Calculated properties

SiH2CH3* dissociation to SiHCH3* + H* on Si-terminated IrSi(011) (cell axes ordered b < a < c) by optB88-vdW//rev-vdW-DF2 (remark: the same calculation in rev-vdW-DF2 missed its lab check; no saddle was found on the path) → maximum energy along the proposed reaction path, relative to the adsorbed reactant 0.25 eV
initially bare Ag(111), after adsorbing 13.9 Cl per nm², 0.86 nm² cell by RPBE//r2SCAN+rVV10 (remark: a rebuilt layer, which a real surface needn't reach; r2SCAN+rVV10 missed its lab check on level shifts) → electron work function 5.66 eV, modification-induced work function change, ΔΦ 1.40 eV
SiO2 glass with six Si atoms per OH group (represented by Si36O75H6), one HCl molecule, guest in the most stable position of one cell, its centre 3.33 Å from the nearest atom of the empty glass, nearest guest–host pair H–O at 2.00 Å by PBE0-D3(BJ) on r2SCAN+rVV10 geometries (remark: not checked against measurements; the glass is a bond-switching model) → E_sol (vs. free gas, < 0 if bound) -0.55 eV
reaction Ru(dmpd)* → Ru* + dmpd* on Ru(0001), dmpd: 2,4-dimethylpentadienyl by rev-vdW-DF2 (remark: this method missed its lab check; the barrier may be too low, as DFT didn't follow the whole path) → intrinsic activation energy of the surface step, from the adsorbed reactant 0.73 eV
the N-terminated rock-salt TiN(111) / C11b MoSi2(110) junction, listed from the bottom up, matched at 7:3 surface cells, strained by up to 0.6%, each crystal's close-packed rows turned from the last one's by 19° by PBEsol + Landauer transport (remark: the same calculation in r2SCAN missed its lab check on sharp joins of pure metals; an idealized interface; sensitive to the cell, as the crystal has few channels) → specific resistance 10.1 fΩ m², average electron backscattering probability at the interface for incidence from the lower TiN 94.8 %, mean reflection probability, electrons incident from upper MoSi2 43.1 %, Landauer–Büttiker conductance per unit area 0.06799 ×10¹⁵ S/m²
reaction IrBr4(g) + e⁻ → IrBr3⁺(g) + Br⁻(g) + e⁻ by PBE0-D3(BJ)//ωB97X-D3(BJ) (remark: not checked against measurements; a ground state's spin is unsure) → thermochemical reaction threshold ΔE(0 K) 7.67 eV
P21/m AuAl(010) roughened by a half-monolayer strip of its own atoms between two straight steps, steps about 12.7 Å apart, 160 Å² surface cell, cell with β = 92° by LAK + Boltzmann transport (remark: the same calculation in r2SCAN missed its lab check on pure metals) → diffuse scattering fraction 1 - p (0 for specular scattering) 0.635, thickness-normalized surface resistivity contribution, Δρ·t per surface, thick film, current-direction average 12.96 μΩ cm nm, surface-induced resistivity increment times thickness, Δρs·d, per surface (thick film, step-parallel transport along [100]) 15.39 μΩ cm nm, added resistivity times thickness per surface of a thick film (current perpendicular to [100], across the steps) 10.39 μΩ cm nm
amorphous Al2O3 with 7.2×10¹⁴ OH/cm², H2 adsorbed on a full inhibitor layer of pivalic acid (bound by tBuCOOH + OH* → C5H9O2* + H2O; 3.6 per nm²), 1.11 nm² supercell by ωB97M-V//r2SCAN+rVV10 (remark: r2SCAN+rVV10 missed its lab check on layers' densities and losses; one patch of a glass that a learned potential made; the slab has a lower form) → molecular adsorption energy, E(surface + molecule) − E(surface) − E(molecule) -0.05 eV
gas-phase reaction TiCl3(OMe) → TiHCl3 + HCHO by transition-state theory on ωB97M-V//PBE0-D3(BJ) (remark: not checked against measurements; the saddle lies below the separated products) → common logarithm of the unimolecular rate coefficient in the high-pressure limit (s⁻¹), 200 °C -15.1, common logarithm of the unimolecular rate coefficient in the high-pressure limit (s⁻¹), 300 °C -10.0, common logarithm of the unimolecular rate coefficient in the high-pressure limit (s⁻¹), 400 °C -6.4
gas-phase reaction AsH2(tBu) + H2O → AsH2(OH) + isobutane by transition-state theory on ωB97M-V//PBE0-D3(BJ) (remark: not checked against measurements; the barrier from the reactants' complex may be much higher) → log10 of the reaction frequency per molecule (s⁻¹) in 100 Pa of co-reactant at 200 °C -26.9, log10 of the reaction frequency per molecule (s⁻¹) in 100 Pa of co-reactant at 300 °C -21.8, log10 of the reaction frequency per molecule (s⁻¹) in 100 Pa of co-reactant at 400 °C -18.1
pristine RuAl (110) facet, surface Ru atom (bonded to 6 Al and 4 Ru, and to S of the adsorbate; 0.1 Å above the adsorbate-free surface's top heavy atom; one of 2 alike) beside intact adsorbed H2S, adsorbed at a surface density of 1.00 × 10¹⁴ per cm² by PBEsol ΔSCF on r2SCAN+rVV10 geometries (remark: its lab check passed, but had no case like this; at best metastable, as a reacted form is lower) → Ru 3d5/2 relative binding energy (substrate line set to zero) 0.15 eV
AuTlSb in Pna21, #33, r2SCAN-relaxed structure, c < a < b by r2SCAN (remark: without dispersion, so weakly bound layers or chains may lie too far apart) → ⟨vF⟩ 5.33 ×10⁵ m/s
fully strained Si0.75Ge0.25(001)-(2×1) on the Si lattice, H-covered, in-plane strain −1.0%, reaction GeH4(g) + H* → GeH3* + H2(g) (exchange with a surface group; the molecule's Ge atom gives one of its own H atoms to the leaving group, and takes the surface's) at a surface Si atom, 2.36 nm² surface cell by transition-state theory on HSE06-D3(BJ)//r2SCAN+rVV10 (remark: not checked against measurements; a higher saddle may lie on the way; one random arrangement of the alloy; other bonds change too) → log10 r (r in s⁻¹ per free site), from the gas phase at 1 Torr and 400 °C -9.4, log10 r (r in s⁻¹ per free site), from the gas phase at 1 Torr and 600 °C -6.1, log10 r (r in s⁻¹ per free site), from the gas phase at 1 Torr and 800 °C -4.0, log10 r (r in s⁻¹ per free site), from the gas phase at 1 Torr and 1000 °C -2.5, common logarithm of the rate constant in s⁻¹ for the adsorbed reactant to cross the barrier at 400 °C -2.2, common logarithm of the rate constant in s⁻¹ for the adsorbed reactant to cross the barrier at 600 °C 1.4
SiO2-on-Si3N4 structure (model no. 2), O atom (bonded to 2 Si at 1.62 to 1.63 Å with an angle of 128°; 5.8 Å into the amorphous SiO2 from the interface) in a stack by PBEsol ΔSCF on HSE06 geometries (remark: atoms' shifts narrowly missed their lab check; one small model of the interface) → O 1s chemical shift from the average binding energy in the bulk-like region of the amorphous SiO2 -0.15 eV, O 1s XPS shift (initial-state part, referenced to the average peak position inside the amorphous SiO2 film) -0.18 eV, final-state contribution to the O 1s core-level shift relative to the mean line inside the amorphous SiO2 0.03 eV
a-InGaZnO4 (cooling rate 3 K/ps), O atom (bonded to 1 In, 1 Ga and 1 Zn; 3.24 Å from the defect) at interstitial H (charge +1; as a hydroxyl; nearest metals In at 2.3 Å, Zn at 2.4 Å, Zn at 2.4 Å, Ga at 2.7 Å and In at 2.8 Å) by r2SCAN (remark: such values missed their lab check; a learned potential made the glass; includes a lasting rearrangement of the glass) → ¹⁷O quadrupolar coupling constant C_Q 5.67 MHz, ηQ 0.61
Pd on Ti(0001) in pseudomorphic registry by RPBE (remark: the same calculation in r2SCAN+rVV10 missed its lab check on wetting; the slab's magnetism may be an artefact; this method wrongly makes the bulk metal magnetic) → film growth energy per atom for ML 1 with unstrained bulk metal as the reference (negative sign = wetting) -1.29 eV, incremental formation energy per atom of layer 2 vs. unstrained bulk metal 0.28 eV, incremental formation energy per atom of layer 3 vs. unstrained bulk metal 0.11 eV, change in surface energy on adding the first monolayer, relative to the bulk metal -2.72 J/m^2
gas-phase reaction WF4 + H2 → WHF3 + HF by ωB97M(2)//PBE0-D3(BJ) (remark: not checked against measurements; the products need a change of spin; oxidative addition wasn't searched) → ΔH‡ (298 K), one step, relative to separated reactants 138.0 kJ mol⁻¹
Si-terminated tetragonal WSi2(112) surface with one Si atom at 0.5 Å depth replaced by S, off-site relaxation of S by RPBE on rescaled rev-vdW-DF2 geometries (remark: the same calculation in rev-vdW-DF2 missed its lab check on pure metals; metastable, as a structure with a displaced host atom lies lower) → energy to replace one silicon atom with sulfur, using gaseous H2S minus H2 as the source and solid silicon as the sink -0.30 eV, ΔE_seg (this site minus the equivalent site at 4.4 Å depth) -1.90 eV
gas-phase reaction AlH2Cl → AlH2 + Cl by a collision-limit estimate on PBE0-D3(BJ) (remark: not checked against measurements) → upper bound on log10(k∞/s⁻¹) at 200 °C -37.5, upper bound on log10(k∞/s⁻¹) at 300 °C -28.1, upper bound on log10(k∞/s⁻¹) at 400 °C -21.5
an isolated pair of neutral Zr and Xe atoms, lowest electronic state found, relative to the separate atoms by scalar-relativistic MP2 (remark: not checked against measurements) → V(r = 0.35 Å) 8394.1 eV, V(r = 0.4 Å) 5762.5 eV, V(r = 0.45 Å) 4139.6 eV, V(r = 0.5 Å) 3083.9 eV, V(r = 0.6 Å) 1786.5 eV, V(r = 0.7 Å) 1047.4 eV
rhombohedral BaTiO3, K(i) center by HSE06 (remark: this charge state isn't settled) → nearest-neighbour K–O distance, charge state +1 2.22 angstrom, nearest-neighbour K–O distance, charge state 0 2.23 angstrom
ZrN in Fm-3m, #225, Si diffusing by the vacancy mechanism, substituting for N, as a complex with a vacant N site by r2SCAN (remark: not checked against measurements) → solute–vacancy binding enthalpy at 0 K (positive when the pair is bound) 0.18 eV
HfZrO4 in Pc, #7, La(Hf) center, polar orthorhombic phase, Hf and Zr in alternate (001) planes, charge +2, spin 3/2, about C1 symmetry, nucleus: Hf with 7 O at 2.01 to 2.20 Å, 2.19 Å from the atom with the most spin by HSE06 (remark: a lower, rearranged state exists; the defect's images may have set the spin's place) → spin-up minus spin-down electron count in the atom's Voronoi cell -0.024 electrons, s-orbital spin population in the atom's PAW sphere -0.001 electrons, spin-up minus spin-down p occupation in the atom's PAW sphere -0.001 electrons, d-orbital spin population in the atom's PAW sphere -0.023 electrons
F-terminated Si(100)-(2×1) (one F per dimer atom), etch step (*O)2(*SiF)SiF + F2(g) → (*O)2SiF2 + *SiF2 (F2 breaking the Si-Si dimer bond; O inserted in two of its back bonds), 1.18 nm² surface cell by RPBE//r2SCAN+rVV10 (remark: not checked against measurements) → ΔE_rxn from isolated reactants to product -7.82 eV
(0001)-oriented crystalline SiO2 (α-quartz) with 9.7 geminal surface hydroxyls per nm², N atom (in NH; bonded to H, and to O and Si of the surface) of reacted NH (turned into H2NO (with OH from the slab, on Si)), adsorbed at a surface density of 0.70 × 10¹⁴ per cm² by HSE06 ΔSCF on r2SCAN+rVV10 geometries (remark: its lab check passed, but had no case like this; other products may be lower) → N 1s core-electron binding energy (CEBE) from the adsorbate-free substrate's vacuum level on a scale anchored to one measured line 405.81 eV
Cl at the Σ9 (221)[1-10] symmetric tilt grain boundary in fcc Cu, 1.3 solute atoms per nm² by PBEsol (remark: the same calculation in r2SCAN missed its lab check) → segregation energy at the most stable site, relative to the most stable site in bulk Cu (negative = bound) -0.70 eV
added indium atom in borosilicate glass with B:Si = 4:15, average of the lowest-energy sites of the cells by r2SCAN+rVV10 on r2SCAN geometries (remark: not checked against measurements; the glass is a bond-switching model; inside a band) → (3+/1+) thermodynamic transition level above the valence band edge -0.27 eV
gaseous Ru(EtCp)(CO), name: carbonyl(ethylcyclopentadienyl)ruthenium by r2SCAN-D4//ωB97X-D3(BJ) (remark: not checked against measurements) → vertical IP 6.50 eV, IP_ad 6.38 eV, vertical electron affinity (VEA) 1.02 eV, adiabatic electron affinity (AEA) 1.29 eV, vertical detachment energy of the anion 1.42 eV
[Ni(C4H4O6)(H2O)5]⁰(aq), octahedral, triplet, ligand bound by 1 carboxyl O, protonated at alcohol O ×2; ligand, in any protonation state: L-tartrate by ωB97M-V/SMD//B3LYP-D4 with no outer waters → energy of the highest occupied molecular orbital -9.770 eV, LUMO level (possibly a diffuse orbital) 0.582 eV, implicit solvation energy -246.1 kJ mol⁻¹, μ 21.87 D
isolated neutral Sc–Se diatomic system, for the lowest-energy unrestricted determinant found by scalar-relativistic r2SCAN → number of unpaired electrons (nα − nβ) at r = 0.6 Å 1, number of unpaired electrons (nα − nβ) at r = 0.7 Å 1, number of unpaired electrons (nα − nβ) at r = 0.8 Å 1, number of unpaired electrons (nα − nβ) at r = 0.9 Å 1, number of unpaired electrons (nα − nβ) at r = 1 Å 3, number of unpaired electrons (nα − nβ) at r = 1.1 Å 3
anatase TiO2, Fe(Ti) center, charge +1, spin 3/2, about D2d symmetry, nucleus: Fe with 6 O at 1.85 to 1.86 Å, part of the defect and with the most spin by DD-PBE0 on HSE06 geometries (remark: transition-metal guests' couplings missed their lab check; a lower, rearranged state exists; the orbital term is left out, and may be large) → isotropic ⁵⁷Fe hyperfine coupling constant A_iso -14.9 MHz, iron-57 axial hyperfine constant (A∥ − A_iso)/2 0.03 MHz
Ga-doped wurtzite Al0.67Sc0.33N with Ga on 8.33% of cation sites, (0001) film, +1% biaxial strain, one Al28Sc16Ga4N48 SQS by r2SCAN+rVV10 (remark: not checked against measurements) → unit-cell parameter a 3.299 angstrom, unit-cell dimension along the c axis 4.955 angstrom